First-principles data

Co₂NiSi₆ [C2/m], atomic ordering with C2/m symmetry
functional: vdW-DF-cx
remark: doubtful: it includes the strain energy of another functional's geometry
ΔEf: -0.48 eV per atom

GaScN₂ [P4/mmm]
functional: PBE
ΔEf: -0.87 eV per atom

Pb₃C₂Ge [P3m1]
functional: LDA
remark: doubtful: it includes the strain energy of another functional's geometry
ΔEf: 1.22 eV per atom

PbTiO₂Te [P4/mmm]
functional: MACE-MPA-0+D3(BJ) (machine-learned potential)
ΔEf: -1.31 eV per atom

VS2 [Pnnm]
functional: MACE-MPA-0 (machine-learned potential)
ΔEf: -0.75 eV per atom

LaTi₂BiO₆ [Cm]
functional: PBE
remark: doubtful: it includes the strain energy of another functional's geometry
ΔEf: -2.68 eV per atom

MgCdZn₂S₄ [P3m1]
functional: AM05
remark: doubtful: it includes the strain energy of another functional's geometry
ΔEf: -0.83 eV per atom

LiC [F4̄3m]
functional: PBEsol
ΔEf: 2.58 eV per atom
measured: Li2C2 (Immm): formation enthalpy -59.4 kJ/mol (298 K)

Ge₂GaSbTe₅ [R3m]
functional: MACE-MPA-0 (machine-learned potential)
remark: doubtful: it includes the strain energy of another functional's geometry
ΔEf: -0.15 eV per atom

SrZrGaSb [Amm2]
functional: PBE
ΔEf: -0.44 eV per atom

Co₂Pt₃Si₁₀ [I4/mmm]
functional: MACE-MPA-0 (machine-learned potential)
ΔEf: -0.42 eV per atom

Lu₂InGaO₆ [P6̄m2]
functional: PBEsol
remark: doubtful
ΔEf: -2.66 eV per atom

Sr₃ZrSn₂O₉ [Cmmm]
functional: MACE-MPA-0 (machine-learned potential)
ΔEf: -2.68 eV per atom

PtS₂ [P6₃/mmc]
functional: rVV10
ΔEf: 0.07 eV per atom
measured: PtS2 (P-3m1): formation enthalpy -0.3759 eV/atom

TaRu [P4/mmm], starting from the P4/mmm structure
functional: rev-vdW-DF2
remark: doubtful: it includes the strain energy of another functional's geometry
ΔEf: -0.32 eV per atom

Ag₂HgSiTe₄ [I4̄2m]
functional: PBE+D3
ΔEf: -0.06 eV per atom